Computed values

DD-RSH-CAM gives Cu substituting for Zn (site 3 of 3) in MgZn3Se3Te (R3m) (1 in 12) (remark: doubtful: a missing or small moment may come from starting with too little spin, or none) a calculated largest E$_{g}$ near the Fermi energy of 1.405 eV, a total spin magnetic moment of the cell of 0.000 μB and a maximum spin magnetic moment on a single atom of 0.000 μB.

Experimentally, undoped MgWO4 (wolframite, P2/c) has a band gap of 4.06 eV (direct, optical absorption). HISS gives a substitutional germanium impurity at the tungsten site (GeW) in wolframite-type magnesium tungstate (1 in 8) a calculated largest E$_{g}$ near the Fermi energy of 3.895 eV, a calculated highest occupied to lowest unoccupied eigenvalue gap of 3.895 eV, a total spin magnetic moment of the cell of 2 μB and a maximum spin magnetic moment on a single atom of 0.840 μB.

HSE predicts that V substituting for Hf in La2Hf3O9 (I23) (1 in 6) (remark: doubtful) has a calculated largest E$_{g}$ near the Fermi energy of 2.845 eV.

HSE gives a substitutional arsenic impurity at the sulfur site (AsS) (site 3 of 3) in SnCuLa$_{3}$S$_{7}$ (P6$_{3}$) (1 in 28) a calculated largest E$_{g}$ near the Fermi energy of 1.482 eV, a calculated highest occupied to lowest unoccupied eigenvalue gap of 0.993 eV, a total spin magnetic moment of the cell of 1 μB and a maximum spin magnetic moment on a single atom of 0.311 μB.

PBEsol+D3 gives ordered GaTe$_{0.5}$S$_{0.5}$ (Cm) a calculated largest E$_{g}$ near the Fermi energy of 1.198 eV and a calculated highest occupied to lowest unoccupied eigenvalue gap of 1.198 eV.

HSE gives a neutral missing phosphorus atom (VP) (next to 1 Ga and 3 In) in ordered In$_{0.75}$Ga$_{0.25}$P$_{0.75}$Sb$_{0.25}$ (Amm2) (32-atom cell) a calculated largest E$_{g}$ near the Fermi energy of 0.269 eV and a calculated highest occupied to lowest unoccupied eigenvalue gap of 0.000 eV.

HSE03 gives a neutral missing nitrogen atom (VN) (site 2 of 3) in Al$_{2}$B$_{4}$N$_{5}$As (R3) (48-atom cell) a calculated largest E$_{g}$ near the Fermi energy of 1.088 eV, a calculated highest occupied to lowest unoccupied eigenvalue gap of 0.573 eV, a total spin magnetic moment of the cell of 1 μB and a maximum spin magnetic moment on a single atom of 0.108 μB.

PBEsol+D3(BJ) gives Al$_{5}$In$_{2}$Sb$_{7}$ (Imm2) a calculated largest E$_{g}$ near the Fermi energy of 0.750 eV and a calculated highest occupied to lowest unoccupied eigenvalue gap of 0.750 eV.

HSE predicts that a neutral Te-on-Se antisite in Cd6S2Se3Te (P31m) (36-atom cell) has a calculated largest E$_{g}$ near the Fermi energy of 1.796 eV and a calculated highest occupied to lowest unoccupied eigenvalue gap of 1.796 eV.

DD-RSH-CAM predicts that a substitutional cadmium impurity at the zinc site (CdZn) (site 1 of 3) in Zn$_{3}$BPO$_{7}$ (Cm) (1 in 12) has a calculated largest E$_{g}$ near the Fermi energy of 7.426 eV and a calculated highest occupied to lowest unoccupied eigenvalue gap of 7.426 eV.

HSE predicts that a neutral missing sodium atom (VNa) (8-fold site) in alpha-sodium aluminum fluoride (40-atom cell) has a calculated largest E$_{g}$ near the Fermi energy of 9.052 eV, a calculated highest occupied to lowest unoccupied eigenvalue gap of 0.050 eV, a total spin magnetic moment of the cell of 1 μB and a maximum spin magnetic moment on a single atom of 0.158 μB.

GGA-PBEsol predicts that a substitutional magnesium impurity at the barium site (MgBa) (site 2 of 3) in Ta$_{2}$Ba$_{4}$O$_{9}$ (P6$_{3}$/m) (1 in 8) has a calculated largest E$_{g}$ near the Fermi energy of 3.955 eV and a calculated highest occupied to lowest unoccupied eigenvalue gap of 3.955 eV.